Calculated properties

Os4FeGa5 (space group P4/mmm); PET-OMat-S (machine-learned potential); E_form: 0.08 eV atom⁻¹
Sr3Mn2O5 (space group Immm); GGA-PBEsol; net magnetic moment μ: 0.67 μB per atom
V5RhIn2 (space group P-4m2); MACE-MPA-0 (machine-learned potential); bulk elastic modulus: 129 GPa
AlB2-type hafnium diboride, +2% [1-100] uniaxial strain; r²SCAN-L; electronic density of states near the Fermi level (within about 0.2 eV): 0.107 states/eV per atom; strain energy: 6.568 meV atom⁻¹; applied uniaxial stress (σ > 0 for tension): 10.75 GPa
Ba2GaNbO6 (space group P4/mmm), -0.8% uniaxial strain along [100]; r²SCAN; strain energy: 0.685 meV atom⁻¹; applied uniaxial stress (σ > 0 for tension): -2.076 GPa
Sr3NiO4 (space group Pm-3m); AM05+U (remark: not the ground state); bulk elastic modulus: 99 GPa
MgV2O2F8 (space group C2/m), biaxially strained by +1% in the (001) plane; HSE06+D3; volume: 14.5 Å^3/atom
lead(II) oxalate (PbC2O4) (space group C2/c), biaxially strained by -0.8% in the (010) plane; rev-vdW-DF2; CBM effective mass: 2.32 m_0
TaNbPd (space group P4/nmm), biaxially strained by -4.5% in the (001) plane; HSE; calculated band gap: 0.00 eV
Sn3Cd4S3Se4 (space group R3m); GGA-PBEsol; volume: 22.9 Å^3/atom
CF5NS2 (space group P-1); GLLB-SC (remark: doubtful); mh* (harmonic average over directions): 7.578 m_0
Ag9InSn2 (space group P-6m2); GGA-PBEsol; lattice constant a: 3.035 Å; c-axis lattice parameter: 27.93 Å; density ρ: 9.859 g/cc; average distance from each atom to its closest neighbor: 2.874 Å
Mg3Hg3Se4Te2 (space group P3m1), 1 GPa; GGA-PBEsol; calculated band gap: 0.00 eV
Rb2TeO2F4 (space group I4/m), -0.75% [100] uniaxial strain; evGW@r²SCAN; calculated band gap: 8.53 eV
BaCaGeS4 (space group P21/m), -2% uniaxial strain along [100]; GGA-PBEsol; mh* (harmonic average over directions): 0.636 m_0; strain energy: 1.711 meV atom⁻¹; applied uniaxial stress (σ > 0 for tension): -1.011 GPa
Pu2Rh2In (space group P4/mbm); HSE; net magnetic moment μ: 2.03 μB per atom
Sr2LaMn2O7 (space group I4mm), spins ferromagnetic; r²SCAN; E_form: -2.92 eV atom⁻¹
Mg2Y2O5 (space group P63/mmc), on the lattice of Mg2Sc2O5; GGA-PBEsol; bulk elastic modulus: 217 GPa
post-aragonite CaCO3 (space group Pmmn); LDA (remark: doubtful); CBM effective mass: 1.93 m_0
C16H11ClO (space group P1); r²SCAN+rVV10 (remark: doubtful); CBM effective mass: 5.41 m_0
TiMnFePt (space group F-43m), +2.25% biaxial strain in (001), no Poisson relaxation; GGA-PBEsol; average distance from each atom to its closest neighbor: 2.631 Å; d_min(Pt–first shell): 2.631 Å; largest Pt–ligand distance in the first coordination shell: 2.631 Å
MoPdNi2Ge2 (space group P4mm); BLYP (remark: doubtful: it includes the strain energy of another functional's geometry); E_form: -0.06 eV atom⁻¹
Nb2MoReS8 (space group P3m1); rVV10 (remark: doubtful: the cells may be in different spin or electronic states, so their differences needn't come from the stated change); spin polarization around the Fermi energy: -0.47 %
W2Si (space group P-31m), biaxially strained by +1% in the (0001) plane; r²SCAN; volume: 17.8 Å^3/atom